ABC-type thermal ALD of Ru on Ru(10-15) (A = Ru(acac)3, B = O3, C = H2), doses: 10 Pa for 2 s then 100 Pa for 10 s then 100 Pa for 10 s, with 5 s purges, acac: acetylacetonate by a mean-field microkinetic model on rev-vdW-DF2 (worse than guessing on published processes) (remark: this model missed its lab check; every site acts as a step edge in the model; the precursor already loosens a ligand as it lands; the model has no sink for the precursor's carbon, so any that stays limits growth; no growth of Ru; that may be false, as this functional puts deposition too far uphill; not yet steady) → net number of Ru atoms deposited per unit area per cycle at 100 °C 0.13 atoms/nm²